{"compound": "monoclinic InBiS (40-1) surface", "space_group": "No. 12", "system": "outermost layer Bi, subsurface InS, from the bulk band edges", "method": "DFT-HSE06", "ionization potential (IP) [eV]": 5.13}
{"compound": "Ti3Pt4Bi2Sb2", "space_group": "I-42m", "system": "(110) surface, ending in Pt over Ti2Bi2, from the bulk band edges", "method": "DFT-HSE06", "ionization potential (IP) [eV]": 4.43}
{"compound": "triclinic BaFe2P2O8 (001) surface", "space_group": "No. 1", "system": "outermost layer Fe, subsurface 3 O, from the bulk band edges", "method": "r2SCAN+U", "ionization potential (IP) [eV]": 5.48}
{"compound": "orthorhombic CuY2KS4 (100) surface", "space_group": "No. 63", "system": "outermost layer CuY2KS4, subsurface CuY2KS4, from the bulk band edges", "method": "DFT-HSE06", "ionization potential (IP) [eV]": 5.03}
{"compound": "AlCrSe3", "space_group": "Cmc21", "system": "(010) surface, ending in Se over Se and Al, from the bulk band edges", "method": "DFT-HSE06", "ionization potential (IP) [eV]": 6.20}
{"compound": "Ag3HfF7", "space_group": "Cm", "system": "(010) surface, ending in AgF over F, from the bulk band edges", "method": "DFT-HSE06", "ionization potential (IP) [eV]": 7.67}
{"compound": "orthorhombic LaGaO3", "space_group": "Pnma", "system": "(011) surface, ending in half a plane of O over half a plane of Ga, half a plane of O and LaO, from the bulk band edges", "method": "DFT-HSE06", "ionization potential (IP) [eV]": 7.58}
{"compound": "cubic SnRb2Cl6 (331) surface", "space_group": "No. 225", "system": "outermost layer 2 Cl (out of RbCl3), subsurface RbCl (out of RbCl3) and Sn, from the bulk band edges", "method": "DFT-HSE06", "ionization potential (IP) [eV]": 8.19}
{"compound": "rhombohedral Ba3InB3O9 (10-11) surface", "space_group": "No. 148", "system": "outermost layer a half-occupied layer of InO2, subsurface 2 O, from the bulk band edges", "method": "DFT-r2SCAN", "ionization potential (IP) [eV]": 6.23}
{"compound": "rhombohedral YOF", "space_group": "R-3m", "system": "(0001) surface, ending in F over Y, from the bulk band edges", "method": "DFT-HSE06", "ionization potential (IP) [eV]": 7.54}
{"compound": "orthorhombic NbCuK2S4 (010) surface", "space_group": "No. 70", "system": "outermost layer 2 S, subsurface K2CuNb, from the bulk band edges", "method": "DFT-HSE06", "ionization potential (IP) [eV]": 6.04}
{"compound": "monoclinic RuBa2O2Se2 (001) surface", "space_group": "No. 12", "system": "outermost layer BaSe, subsurface O, from the bulk band edges", "method": "DFT-r2SCAN", "ionization potential (IP) [eV]": 3.50}
{"compound": "orthorhombic MgCa2Sb2 (100) surface", "space_group": "No. 36", "system": "outermost layer MgCa2Sb2, subsurface MgCa2Sb2, from the bulk band edges", "method": "DFT-HSE06", "ionization potential (IP) [eV]": 4.12}
{"compound": "CdI2-type GeI2", "space_group": "P-3m1", "system": "(0001) surface, ending in I over Ge, from the bulk band edges", "method": "DFT-HSE06", "ionization potential (IP) [eV]": 6.16}
{"compound": "triclinic Sb16Se21S3 (001) surface", "space_group": "No. 2", "system": "outermost layer 3 Se, subsurface S and 4 Sb, from the bulk band edges", "method": "r2SCAN+rVV10", "ionization potential (IP) [eV]": 5.35}
{"compound": "C6H5Br3Se", "space_group": "C2/c", "system": "(110) surface, ending in H over H2Br2, from the bulk band edges", "method": "DFT-HSE06", "ionization potential (IP) [eV]": 6.89}
{"compound": "monoclinic Ca2V2O9 (110) surface", "space_group": "No. 15", "system": "outermost layer 2 O, subsurface CaO2, from the bulk band edges", "method": "DFT-HSE06", "ionization potential (IP) [eV]": 7.74}
{"compound": "CuGaTeSe", "space_group": "Cc", "system": "(110) surface, ending in Cu over Te, from the bulk band edges", "method": "DFT-HSE06", "ionization potential (IP) [eV]": 5.15}
{"compound": "kieserite-type ZnSeO4·H2O (011) surface", "system": "outermost layer O (out of 3 O), subsurface 2 O (out of 3 O) and SeH, from the bulk band edges", "method": "DFT-r2SCAN", "ionization potential (IP) [eV]": 8.34}
{"compound": "orthorhombic K2SrCuN6O12 (010) surface", "space_group": "No. 69", "system": "outermost layer 2 O, subsurface SrCuN4O4, from the bulk band edges", "method": "DFT-HSE06", "ionization potential (IP) [eV]": 6.60}
{"compound": "monoclinic IrYF7 (100) surface", "space_group": "No. 14", "system": "outermost layer F, subsurface F, from the bulk band edges", "method": "DFT-HSE06", "ionization potential (IP) [eV]": 9.21}
{"compound": "monoclinic Ag2B2SeS3 (30-1) surface", "space_group": "No. 5", "system": "outermost layer S, subsurface Ag2B2SeS, from the bulk band edges", "method": "DFT-r2SCAN", "ionization potential (IP) [eV]": 5.65}
{"compound": "NbFeSb", "space_group": "F-43m", "system": "(110) surface, ending in NbFeSb over NbFeSb, from the bulk band edges", "method": "DFT-r2SCAN", "ionization potential (IP) [eV]": 4.27}
{"compound": "orthorhombic Ag2BaTe2 (210) surface", "space_group": "No. 62", "system": "outermost layer Te, subsurface Te and Ba, from the bulk band edges", "method": "DFT-HSE06", "ionization potential (IP) [eV]": 4.81}
{"compound": "half-Heusler RhThSb (111) surface", "system": "outermost layer Sb, subsurface Rh, from the bulk band edges", "method": "r2SCAN+rVV10", "ionization potential (IP) [eV]": 5.39}
{"compound": "orthorhombic MoO3 (111) surface", "space_group": "No. 63", "system": "outermost layer a half-occupied layer of O, subsurface O and O, from the bulk band edges", "method": "DFT-HSE06", "ionization potential (IP) [eV]": 8.92, "lab value": "MoO3 (Pnma): ionisation energy = 9.5 eV"}
{"compound": "monoclinic HgC4N3H5Cl2 (011) surface", "space_group": "No. 11", "system": "outermost layer a half-occupied layer of Hg, subsurface H, from the bulk band edges", "method": "DFT-HSE06", "ionization potential (IP) [eV]": 6.94}
{"compound": "orthorhombic CdSb2 (100) surface", "space_group": "No. 33", "system": "outermost layer CdSb, subsurface 2 Sb, from the bulk band edges", "method": "r2SCAN+rVV10", "ionization potential (IP) [eV]": 4.62}
{"compound": "monoclinic Cu3Ga2Se6O18 (010) surface", "space_group": "No. 14", "system": "outermost layer Cu (out of CuGa2), subsurface 3 O (out of 4 O), SeO, Cu, SeO (out of Se2O), 2 O, a half-occupied layer of O and Se2O, from the bulk band edges", "method": "DFT-HSE06", "ionization potential (IP) [eV]": 7.51}
{"compound": "triclinic BiYCaSrO6 (001) surface", "space_group": "No. 2", "system": "outermost layer SrCaO2, subsurface O, from the bulk band edges", "method": "DFT-HSE06", "ionization potential (IP) [eV]": 5.78}
{"compound": "Nd2Mn3Sb4S12", "space_group": "P-1", "system": "(001) surface, ending in Sb over S, from the bulk band edges", "method": "DFT-r2SCAN", "remark": "4f levels left out", "ionization potential (IP) [eV]": 4.24}
{"compound": "orthorhombic Fe2MgO4 (001) surface", "space_group": "No. 63", "system": "outermost layer MgO, subsurface O, from the bulk band edges", "method": "r2SCAN+U", "ionization potential (IP) [eV]": 6.42}